When a Sb-for-Se substitution (site 2 of 3) in InGa3TeSe3 [No. 156] (on 1 of 12 sublattice sites) is calculated with LDA (remark: doubtful: the moment doesn't fit the electron count, so bands are partly filled on this k-mesh), the net spin moment of the cell is 0.511 μB and the largest spin moment on one atom is 0.104 μB. We ran PBEsol on a neutral P-on-S antisite (site 1 of 3) in γ-Li3PS4 (32 atoms per supercell) and found that its net spin moment of the cell is 1 μB and its largest spin moment on one atom is 0.274 μB. When a neutral Na-on-Pb antisite (site 1 of 2) in KNaPb2Br6 [No. 146] (30 atoms per supercell) is calculated with r2SCAN+rVV10 (remark: doubtful), the net spin moment of the cell is 0.302 μB and the largest spin moment on one atom is 0.029 μB. When a neutral F monovacancy (site 2 of 3) in Ruddlesden-Popper K3Ni2F7 (24 atoms per supercell) is calculated with r2SCAN (remark: not the ground state), the net spin moment of the cell is 7 μB and the largest spin moment on one atom is 1.771 μB. We ran GAM on a Ti-for-In substitution in corundum-type In2S3 (on 1 of 16 sublattice sites) and found that its net spin moment of the cell is 0.926 μB and its largest spin moment on one atom is 0.803 μB. When a P-for-S substitution (site 1 of 7) in Hf2Zr2S7Se [No. 156] (on 1 of 28 sublattice sites) is calculated with r2SCAN-L (remark: doubtful: the moment doesn't fit the electron count, so bands are partly filled on this k-mesh), the net spin moment of the cell is 0.559 μB and the largest spin moment on one atom is 0.105 μB. When Mn substituting for Co in FeCoNiAl [F-43m] (1 in 8) is calculated with r2SCAN (remark: doubtful), the net spin moment of the cell is 42.83 μB. We ran r2SCAN+D3(BJ) on an As-for-Te substitution (6-fold site) in Te4O9 [No. 148] (on 1 of 8 sublattice sites) (remark: doubtful) and found that its net spin moment of the cell is 0.999 μB.